Simulation summary

Y2TaNbO8 (C2); SevenNet-l3i5 (machine-learned potential); bulk modulus: 138 GPa
ordered Sn0.0625Si0.4375Ge0.5 (Cm); MACE-MPA-0 (machine-learned potential); bulk modulus: 71 GPa